{"formula": "Zr4Li", "sg": "C2/m, no. 12", "xc": "DFT-LDA", "D(E) averaged from about 0.2 eV below to about 0.2 eV above EF [states/eV per atom]": 1.090}
{"formula": "Fe2Co5", "sg": "R-3m, no. 166", "case": "on the lattice of Ru2Co5", "xc": "r2SCAN meta-GGA", "D(E) averaged from about 0.2 eV below to about 0.2 eV above EF [states/eV per atom]": 0.807, "spin polarisation near the Fermi level [%]": -67.70, "highest spin moment of any atom [μB]": 2.958}
{"formula": "ScAuHg", "sg": "P4/mmm, no. 123", "case": "on the lattice of ScAuAg", "xc": "r2SCAN meta-GGA", "D(E) averaged from about 0.2 eV below to about 0.2 eV above EF [states/eV per atom]": 0.423, "G_Hill [GPa]": 39.69, "isotropic Young's modulus in the Voigt–Reuss–Hill (VRH) scheme [GPa]": 109.1, "elastic tensor component C11 [GPa]": 164.5, "elastic tensor component C12 [GPa]": 142.5, "elastic tensor component C13 [GPa]": 120.2}
{"formula": "GdNiO2", "sg": "R-3m, no. 166", "xc": "PBEsol+SOC", "D(E) averaged from about 0.2 eV below to about 0.2 eV above EF [states/eV per atom]": 1.249, "highest spin moment of any atom [μB]": 6.699, "maximum absolute site-resolved orbital moment m_orb [μB]": 0.184}
{"formula": "NbRu4Mo", "sg": "C2/m, no. 12", "xc": "DFT-LDA", "D(E) averaged from about 0.2 eV below to about 0.2 eV above EF [states/eV per atom]": 1.230}
{"formula": "W7Si", "sg": "I4/mmm", "case": "on the lattice of Ta7Si", "xc": "SOGGA11", "D(E) averaged from about 0.2 eV below to about 0.2 eV above EF [states/eV per atom]": 0.593}
{"formula": "NbMoSnC", "sg": "P-3m1", "xc": "rev-vdW-DF2", "D(E) averaged from about 0.2 eV below to about 0.2 eV above EF [states/eV per atom]": 0.578}
{"formula": "Co2FeAl4", "sg": "I4mm, no. 107", "xc": "r2SCAN+rVV10", "D(E) averaged from about 0.2 eV below to about 0.2 eV above EF [states/eV per atom]": 0.394, "spin polarisation near the Fermi level [%]": -12.75, "highest spin moment of any atom [μB]": 2.695}
{"formula": "MoVSSe3", "sg": "P3m1", "xc": "rev-vdW-DF2", "D(E) averaged from about 0.2 eV below to about 0.2 eV above EF [states/eV per atom]": 0.582}
{"formula": "NbSiC2", "sg": "R3m, no. 160", "case": "on the lattice of TiSiC2", "xc": "DFT (PBEsol)", "D(E) averaged from about 0.2 eV below to about 0.2 eV above EF [states/eV per atom]": 0.425, "average Fermi velocity [10⁵ m/s]": 3.573}
{"formula": "Ti3Sn", "sg": "Cmcm, no. 63", "case": "+2.25% shear strain between [100] and [010]", "xc": "DFT (PBEsol)", "D(E) averaged from about 0.2 eV below to about 0.2 eV above EF [states/eV per atom]": 0.978, "strain energy Es [meV atom⁻¹]": 1.051, "σ_shear [GPa]": 0.835}
{"formula": "Sc2SbSe", "sg": "R-3m, no. 166", "case": "-1.2% biaxial strain in the (11-20) plane", "xc": "r2SCAN meta-GGA", "D(E) averaged from about 0.2 eV below to about 0.2 eV above EF [states/eV per atom]": 0.471, "average Fermi velocity [10⁵ m/s]": 5.058, "strain energy Es [meV atom⁻¹]": 3.180, "mean in-plane normal stress in the tension-positive convention [GPa]": -1.895}
{"formula": "Ti2MoAl", "sg": "P4/mmm, no. 123", "xc": "DFT (PBEsol)", "D(E) averaged from about 0.2 eV below to about 0.2 eV above EF [states/eV per atom]": 0.651, "average Fermi velocity [10⁵ m/s]": 3.613, "G_Hill [GPa]": 62.61, "isotropic Young's modulus in the Voigt–Reuss–Hill (VRH) scheme [GPa]": 164.3, "elastic tensor component C11 [GPa]": 241.1, "elastic tensor component C12 [GPa]": 111.7}
{"formula": "Zr2Hf2C3N", "sg": "R-3m, no. 166", "case": "on the lattice of Zr2Ti2C3N", "xc": "HSE06 hybrid DFT", "D(E) averaged from about 0.2 eV below to about 0.2 eV above EF [states/eV per atom]": 0.119}
{"formula": "PdSe2", "sg": "Pnnm, no. 58", "xc": "r2SCAN-L", "D(E) averaged from about 0.2 eV below to about 0.2 eV above EF [states/eV per atom]": 0.570}
{"formula": "Ta6WMo", "sg": "I4/mmm, no. 139", "case": "-0.5% biaxial strain in the (110) plane", "xc": "DFT (PBEsol)", "D(E) averaged from about 0.2 eV below to about 0.2 eV above EF [states/eV per atom]": 1.054, "strain energy Es [meV atom⁻¹]": 1.022, "mean in-plane normal stress in the tension-positive convention [GPa]": -1.823}